SiO2/Si(111) interface, O atom (bonded to 2 Si at 1.60 to 1.67 Å with an angle of 151°; 4.0 Å from the defect's centre; 0.9 Å into the amorphous SiO2 from the interface) at interstitial H (charge -1; 3.0 Å into the Si from the interface) in a stack
functional: r²SCAN ΔSCF on HSE06 geometries
remark: atoms' shifts narrowly missed their lab check; one small model of the interface
O 1s CLS vs. the same atom with the defect absent: -0.54 eV

HfZrO4 [Pc], C on O's site, polar orthorhombic phase, Hf and Zr in alternate (001) planes, charge -2, on the O site with 2 Hf at 2.12 to 2.24 Å and 2 Zr at 2.15 to 2.26 Å, atom: Hf with 6 O at 2.07 to 2.27 Å and 1 C at 2.09 Å, 2.1 Å from the defect
functional: r²SCAN ΔSCF
remark: such values missed their lab check, which had only other elements; the frozen core may make Hf's shifts 10 to 20% too large
Hf 4f core-level shift relative to the perfect crystal: -1.25 eV
initial-state Hf 4f binding-energy shift with respect to the pristine crystal: -0.94 eV
final-state term of the Hf 4f CLS (referenced to the defect-free bulk): -0.31 eV

amorphous InGaZnO4 generated with a cooling rate of 3 K/ps, O atom (bonded to 1 In, 2 Ga and 1 Zn; 3.17 Å from the defect) at an O vacancy holding one H (charge -1; as H on metal; the missing O was bonded to 2 In and 1 Ga; nearest metals Ga at 1.5 Å, In at 1.8 Å, In at 2.3 Å, Zn at 3.1 Å and Zn at 3.2 Å)
functional: DFT-r2SCAN
remark: not checked against measurements; a learned potential made the glass; it may ionize in a larger cell; metals trap two of the electrons, and in HSE06 such forms are almost never as stable as charge +1; without the cell's charged background, about 0.2 eV higher per unit of positive charge; with the core hole its sign may differ
initial-state contribution to the O 1s binding energy shift from the average over O atoms in the defect-free film: 0.55 eV
ΔEB(O 1s, initial state) with respect to the same site in the defect-free cell: -0.31 eV

gaseous Ge(NMe2)2, name: bis(dimethylamido)germanium
functional: r²SCAN-D4//ωB97X-D3(BJ)
remark: not checked against measurements
vertical ionisation energy (VIE): 7.25 eV
AIE: 7.12 eV
adiabatic electron affinity EA_ad: 0.18 eV
negative-ion vertical detachment energy: 0.56 eV

SiH3F adsorbed on the Si-terminated NbSi2(10-12) surface
functional: r²SCAN+rVV10//rev-vdW-DF2
remark: the same calculation in rev-vdW-DF2 missed its lab check on binding energies; some starts fell apart, so it may be short-lived
ΔG_ads (harmonic approximation, 200 °C, 10 Pa): 0.13 eV
ΔG_ads (harmonic approximation, 300 °C, 10 Pa): 0.39 eV
ΔG_ads (harmonic approximation, 400 °C, 10 Pa): 0.64 eV

Mg2Rh [I4/mmm], (001) top surface, current along [100], single crystal with fully diffuse surfaces
functional: r²SCAN + a Boltzmann size-effect model
remark: not checked against measurements; its bulk resistivity comes from a calculation that missed its lab check
square-wire resistivity at 295 K and 5 nm linewidth: 41.4 μΩ·cm
square-wire resistivity at 295 K and 10 nm linewidth: 24.1 μΩ·cm
square-wire resistivity at 295 K and 20 nm linewidth: 15.3 μΩ·cm

gaseous Ru(Me-amd)2(CO)2, name: dicarbonylbis(N,N'-dimethylacetamidinato)ruthenium
functional: binary-encounter-Bethe (BEB) theory on Hartree-Fock orbitals with an ωB97M-V threshold
remark: not checked against measurements; Hartree-Fock's electronic state may differ from DFT's
electron collisional ionisation rate coefficient in a Maxwellian plasma with kT_e = 2 eV: 1.7e-15 m³/s
electron collisional ionisation rate coefficient in a Maxwellian plasma with kT_e = 3 eV: 9.7e-15 m³/s
electron collisional ionisation rate coefficient in a Maxwellian plasma with kT_e = 5 eV: 5.2e-14 m³/s
electron collisional ionisation rate coefficient in a Maxwellian plasma with kT_e = 10 eV: 2.6e-13 m³/s

H-terminated Si(110) (one H per surface Si atom), etch step (*Si)(*SiH)2Si(OH) + H2O(g) + NH3(g) → (*Si)(*SiH)Si(OH)2 + *SiH2 + NH3(g) (H2O breaking the Si-Si chain bond, with NH3 as the proton's relay), 1.25 nm² cell
functional: HSE06-D3(BJ)//r²SCAN+rVV10
remark: r2SCAN+rVV10 missed its lab check on barriers
E(TS) − E(adsorbed reactants): 2.45 eV
transition-state energy relative to the separated reactants: 1.53 eV
backward activation energy Ea,b (adsorbed products as reference): 1.71 eV